Simulation summary

pair of neutral Ge and Zr atoms in vacuum, lowest electronic state found, relative to the separate atoms | scalar-relativistic ωB97M-V (remark: not checked against measurements) | interaction energy (0.3 Å apart): 8172.8 eV | interaction energy (0.35 Å apart): 5517.5 eV | interaction energy (0.4 Å apart): 3820.7 eV | interaction energy (0.45 Å apart): 2730.1 eV | interaction energy (0.5 Å apart): 2018.5 eV | interaction energy (0.6 Å apart): 1093.5 eV
trivalent Ge center back-bonded to two Ge atoms and one O atom near the Ge(001)/GeO$_{2}$ interface, 0.9 Å into the Ge from interface 1, total charge 0, reaction: Ge-H + H′2 → Ge-H′ + HH′ | r2SCAN+rVV10 (remark: one path at one site in one model; an end point may not be fully relaxed; more than one step, with one saddle converged; the path dips below its end; not checked against measurements) | reverse barrier: 2.65 eV
amorphous InGaZnO4 with 6.9 OH per nm², O atom (in C10H14InO4; bonded to C and In; accepting an H bond from O; one of 4 alike) of the adsorbed product of the step O-H* + In(acac)3 → O-In(acac)2* + Hacac, coverage 0.86 per nm² | r2SCAN ΔSCF on r2SCAN+rVV10 geometries (remark: not checked against measurements; one small patch, and a learned potential made the glass; the surface is metastable, as it has a lower form; the product may have lower forms) | core-level O 1s binding-energy shift (relative to O bonded to C and In in gaseous In(acac)3): -0.34 eV | initial-state part of the O 1s shift (relative to O bonded to C and In in gaseous In(acac)3): 0.64 eV | final-state (screening) part of the O 1s shift (relative to O bonded to C and In in gaseous In(acac)3): -0.98 eV
TiO$_{2}$:Y,Mo (rutile, 2 Y_Ti + 1 Mo_Ti in 8 f.u.), lowest arrangement found, stress-free, space group Imm2 | r2SCAN+rVV10 (remark: not checked against measurements) | share of O in the valence band edge: 0.97 | share of Ti in the conduction band edge: 0.59 | share of Mo in the conduction band edge: 0.25 | share of O in the conduction band edge: 0.13
wurtzite ZnO with Mg on 25% of the cation sites, with the dopants filling whole columns along c, stress-free, Zn36Mg12O48 cell, single domain | LDA (remark: not checked against measurements) | elastic constant C11: 215 GPa | elastic constant C12: 131 GPa | elastic constant C13: 116 GPa | elastic constant C33: 216 GPa | elastic constant C44: 41 GPa
CH3OH adsorbed on Mo(321) | optB88-vdW//rev-vdW-DF2 (remark: the same calculation in rev-vdW-DF2 missed its lab check) | adsorption energy (negative if bound): -1.05 eV | formation energy (against CH4(g), H2O(g) and H2(g)): 0.10 eV
breakdown of CHC(C)C already adsorbed on ruthenium (10$\bar{1}$5) into CCC* and CH* | r2SCAN+rVV10//rev-vdW-DF2 (remark: the same calculation in rev-vdW-DF2 missed its lab check) | activation barrier from the adsorbed reactant: 0.63 eV
a shorted capacitor of wurtzite GaN (0001) between Nb-ended NbN(111) electrodes, 8 cation planes thick, rock-salt NbN strained to fit the film, single domain | LDA on r2SCAN+rVV10 geometries (remark: the same calculation in HSE06 missed its lab check; an interface reacted; a band edge is near the Fermi level in r2SCAN+rVV10, so carriers may spill into the film; in GaN, electron barriers came out too high and hole barriers too low) | electron barrier (interface that the polarization points away from): 0.52 eV | electron barrier (interface that the polarization points toward): -0.03 eV | hole barrier (interface that the polarization points away from): 1.47 eV | hole barrier (interface that the polarization points toward): 2.02 eV